Simulation summary

1. freestanding (001)-oriented HfO$_{2}$ thin film 6 cation layers thick, cut from the ferroelectric orthorhombic Pca2_1 phase, polar axis: c, cell area: 26 Å², HCl uptake: 2 per face per cell, face labels: as-cut polarization: HSE06 on r2SCAN+rVV10 geometries (remark: not checked against measurements) energy of the crystal that it was cut from relative to the bulk monoclinic (P21/c) phase 72.4 meV per cation
2. initially clean amorphous InGaZnO$_{4}$ after adsorption of 3.4 HBr/nm², surface unit cell of 1.16 nm²: r2SCAN+rVV10 (remark: a rebuilt layer, which a real surface needn't reach; from a provisional projection; one patch of a glass that a learned potential made) mean Br-Ga ICOHP (added Br bonded to 1 Ga) -6.78 eV, mean Br-Ga bond order ICOBI (added Br bonded to 1 Ga) 0.94